CoAg2NiAl4 (Pmmm) / DFT-PBEsol / bulk modulus: 136 GPa
ZrSeHI, sheet, two layers, parallel, Se over H / rev-vdW-DF2 / interlayer binding energy Eb of the two sheets: 0.288 J/m^2
Ca6SnGeO2 (Pmma), 2 + 2 superlattice / SevenNet-l3i5+D3(BJ) (machine-learned potential) / volume: 21.3 Å^3/atom
Ta2Mo3W3 (Pmmn, #59), 2 + 2 superlattice / PET-OMAD-S (machine-learned potential) / bulk modulus: 254 GPa